First-principles data

| Compound | System | Functional | Remark | Result |
|---|---|---|---|---|
| hydrogen-terminated silicon (111) with one Si-H bond per top-layer atom | etch step (*Si)3Si• + CH3F(g) → (*Si)3SiF + CH3(g) (the dangling bond taking F from CH3F), A_cell = 1.15 nm² | rev-vdW-DF2//r2SCAN+rVV10 | r2SCAN+rVV10 missed its lab check on barriers; semilocal DFT tends to lower or remove radicals' barriers | E(TS) − E(adsorbed reactants) 0.59 eV; transition-state energy relative to the separated reactants 0.44 eV; reverse activation energy relative to the adsorbed products 1.34 eV; overall energy barrier (largest increase from any state to a subsequent one, including desorption) 0.59 eV |
| low-cristobalite SiO2(101) surface with 4.9 F per 100 Å² | etch step (*O)2SiF2 + FNO(g) → (*O)SiF3 + *ONO (FNO breaking the Si-O back bond; once the site has reacted with 1 HF), A_cell = 1.63 nm² | r2SCAN+rVV10 | this method missed its lab check on barriers; a lower path may exist | E(TS) − E(adsorbed reactants) 0.47 eV; transition-state energy relative to the separated reactants 0.26 eV; E_a,rev 0.55 eV; overall energy barrier (largest rise from any state to a later one) 0.47 eV |
| (2×1)-reconstructed Ge(100) surface with each dimer atom capped by a single H | etch step (*Ge)2(*GeH)GeH + NH3(g) → (*Ge)(*GeH)GeH(NH2) + *GeH (NH3 breaking the Ge-Ge back bond), A_cell = 1.28 nm² | HSE06-D3(BJ)//r2SCAN+rVV10 | r2SCAN+rVV10 missed its lab check on barriers | E(TS) − E(adsorbed reactants) 1.81 eV; transition-state energy relative to the separated reactants 1.53 eV; E_a,rev 0.51 eV; overall energy barrier (largest rise from any state to a later one) 1.81 eV |
| H-terminated In0.25Ga0.75N(0001)-(2×2) with N adatoms | reaction Mg(C5H5)2(g) + H* → MgC5H5* + C5H6(g) (exchange with a surface group; the molecule's C atom bonds to the surface group's H atom, and the rest of the molecule stays on the surface) at a surface N adatom, in-plane supercell area 1.11 nm² | RPBE//r2SCAN+rVV10 | not checked against measurements; one random arrangement of the alloy | surface reaction barrier from the adsorbed reactant, E_act 1.66 eV; transition-state energy relative to the separated reactants 1.72 eV; reverse barrier (from the adsorbed state) 0.83 eV; overall energy barrier including desorption (largest rise from any state to a later one) 1.72 eV |
| clean Si(001)-(2×1) surface | reaction SiH4(g) → SiH3* + H* (dissociative adsorption; SiH3 goes to the Ge atom and H to the Si atom) at neighbouring atoms of two dimers in one row (bare Si and bare Ge), in-plane supercell area 2.36 nm² | r2SCAN+rVV10 | this method missed its lab check on barriers; a state with two lone dangling bonds may have a lower, spin-polarized form | surface reaction barrier from the adsorbed reactant, E_act 0.51 eV; transition-state energy relative to the separated reactants 0.09 eV; E_a,rev 1.91 eV; overall energy barrier (largest rise from any state to a later one) 0.51 eV |
| β-Si3N4(0001) with 6.0 Cl and 6.0 NH per nm² | etch step (*N)2(*NH)SiCl + HCl(g) → (*N)2SiCl2···*NH2 (HCl adding across the Si-N back bond (to *NH)), 1.50 nm² cell | rev-vdW-DF2//r2SCAN+rVV10 | r2SCAN+rVV10 missed its lab check on barriers | E(TS) − E(adsorbed reactants) 1.89 eV; transition-state energy relative to the separated reactants 1.74 eV; E_a,rev 0.08 eV; overall energy barrier (largest rise from any state to a later one) 1.89 eV |
| clean α-Al2O3(0001) surface | ligand transfer O* + CF4 → O-CF3* + F*, which hands F to a top Al atom (originally bonded to 3 O), 1.37 nm² slab cell | HSE06-D3(BJ)//r2SCAN+rVV10 | not checked against measurements | forward activation barrier starting from the adsorbed reactant 1.89 eV; transition-state energy relative to the separated reactants 1.56 eV; overall barrier (largest rise from any state to a later one) 1.89 eV |
| Cu native-oxide surrogate, Cu2O(100) with 5.6 bridging OH per square nanometer | reaction RuCpEt(CO)2 → C9H9O2Ru* + H* (by C-H scission; RuCpEt(CO)2 = dicarbonyl(cyclopentadienyl)(ethyl)ruthenium), in-plane cell area 1.43 nm² | optB88-vdW//r2SCAN+rVV10 | r2SCAN+rVV10 missed its lab check on barriers | E_TS − E_IS, with the adsorbed state as initial state (IS) 1.46 eV; transition-state energy relative to the separated reactants 0.60 eV |
| AlN(0001), with OH on three in four of the top Al atoms and H2O on the rest | etch step *Al + *OH + HF(g) + NH3(g) → *Al-F + H2O(g) + NH3(g) (HF turning OH into H2O, with NH3 as the proton's relay), 1.00 nm² cell | r2SCAN+rVV10 | not checked against measurements; a barrierless path may exist; a higher saddle may lie on the way; other bonds change too; the polar slab has an unscreened field; the saddle covers only a later part of the step; the surface is metastable, as it has a lower form | barrier height above the first point on the reaction path 0.75 eV; transition-state energy relative to the separated reactants -1.04 eV |
| clean Cu(111) surface | reaction Ru(chd)(CO)3 → RuC8H7O2* + H* + CO* (in which further bonds part too; Ru(chd)(CO)3 = tricarbonyl(1,3-cyclohexadiene)ruthenium), in-plane cell area 0.88 nm² | r2SCAN+rVV10 | this method missed its lab check on barriers; a lower, reacted state exists | E_TS − E_IS, with the adsorbed state as initial state (IS) 1.16 eV |
| a-WO3 with 4.1 OH/nm² (W native oxide model) | reaction O-H* + Ru(dmpd)2 → O-Ru(dmpd)* + Hdmpd (Ru(dmpd)2 = bis(2,4-dimethylpentadienyl)ruthenium), in-plane cell area 1.46 nm² | r2SCAN+rVV10 | this method missed its lab check on barriers; a lower path may exist; one patch of a glass that a learned potential made; the saddle may be that of another motion | E_TS − E_IS, with the adsorbed state as initial state (IS) 0.38 eV; transition-state energy relative to the separated reactants -0.83 eV |
| 4H-SiC(0001) slab with every top-layer silicon atom terminated by one hydrogen atom | reaction Si-H* + MoOCl4 → Si-MoOCl3* + HCl, in-plane cell area 0.98 nm² | optB88-vdW//r2SCAN+rVV10 | r2SCAN+rVV10 missed its lab check on barriers; a lower path may exist; a spin crossing wasn't calculated; an electron probably moves on adsorption; on the hexagonally stacked one of this polytype's two terraces | E_TS − E_IS, with the adsorbed state as initial state (IS) 2.57 eV |
| clean Ru(0001) surface | reaction PC4H11O3* + PC4H10O3* → P2C8H19O5* + H2O* at a full inhibitor layer of butylphosphonic acid (bound by BuPO3H2 → PC4H10O3* + ½ H2; 5.7 per nm²), in-plane cell area 1.57 nm² | optB88-vdW//r2SCAN+rVV10 | r2SCAN+rVV10 missed its lab check on layers' densities and losses; a lower path may exist; other bonds change too | activation barrier 1.58 eV |
| bare Mo(110) | reaction Zr(NMe2)4 → C8H23N4Zr* + H* (by C-H scission; Zr(NMe2)4 = tetrakis(dimethylamido)zirconium), 1.12 nm² cell | r2SCAN+rVV10 | this method missed its lab check on barriers; crowded by its periodic images | E_TS − E_IS, with the adsorbed state as initial state (IS) 0.46 eV; transition-state energy relative to the separated reactants -3.41 eV |
| hydroxylated monoclinic ZrO2(-111), with 4.5 bridging OH per nm² | reaction C6H6N* + H2O → aniline + OH* at a full inhibitor layer of aniline (bound by aniline + OH* → C6H6N* + H2O; 2.3 per nm²), 1.33 nm² cell | HSE06-D3(BJ)//r2SCAN+rVV10 | r2SCAN+rVV10 missed its lab check on layers' densities and losses | E_TS − E_IS, with the adsorbed state as initial state (IS) 0.32 eV; transition-state energy relative to the separated reactants -0.56 eV; energy of the adsorbed products relative to the separated reactants -1.09 eV; ΔE_rxn (separated reactants → separated products) 0.35 eV; gaseous product desorption energy 1.44 eV |
| clean W(110) surface | reaction Hf(NMe2)4 → Hf(NMe2)3* + NMe2* (Hf(NMe2)4 = tetrakis(dimethylamido)hafnium) at a full inhibitor layer of methanesulfonic acid (bound by MeSO3H → CH3SO3* + ½ H2; 6.1 per nm²), less one molecule per cell,, in-plane cell area 1.48 nm² | optB88-vdW//r2SCAN+rVV10 | not checked against measurements; a lower path may exist; from a constrained structure, not a true saddle; its electronic state is in doubt; the inhibitors move aside, over an unknown barrier | E_TS − E_IS, with the adsorbed state as initial state (IS) 3.52 eV |